Simulation summary

According to AM05, Mn5Si3-type Y5Si3 has a density of states within about 0.4 eV of the Fermi level of 0.679 states/eV per atom.

At the r2SCAN level, Mg substituting for Al in γ-TiAl in P4/mmm (6.25% Mg) shows a density of states within about 0.4 eV of the Fermi level of 0.852 states/eV per atom.

At the HISS level, a neutral Y vacancy (next to 7 Ag and 1 Ga) in Y4Ag3Ga in R-3m (32-atom cell) shows a density of states within about 0.4 eV of the Fermi level of 0.539 states/eV per atom.

At the r2SCAN level, a neutral La vacancy defect in Au1 La2 Si2 Zn1 in No. 187 (supercell of 24 atoms) shows a density of states within about 0.4 eV of the Fermi level of 0.451 states/eV per atom.

At the r2SCAN level, In1 Ti2 in No. 139 shows a density of states within about 0.4 eV of the Fermi level of 0.844 states/eV per atom, an elastic constant C11 of 110.0 GPa, an elastic constant C12 of 143.4 GPa, an elastic constant C13 of 95.60 GPa, an elastic constant C33 of 141.9 GPa and an elastic constant C44 of 112.0 GPa.

At the PBEsol level, neutral Pt on the Si site (site 2 of 3) in In1 La2 Pt3 Si4 in No. 115 (supercell of 30 atoms) shows a density of states within about 0.4 eV of the Fermi level of 0.344 states/eV per atom.

At the optB88-vdW level, Sb6 Ti6 Zr1 in No. 191 shows a density of states within about 0.4 eV of the Fermi level of 0.601 states/eV per atom.

According to PBEsol, a neutral Ti vacancy defect (next to 5 Ge, 2 Nb, 5 Si and 2 Ti) in Ge5 Nb1 Si3 Ti3 in No. 3 (supercell of 36 atoms) has a density of states within about 0.4 eV of the Fermi level of 0.400 states/eV per atom.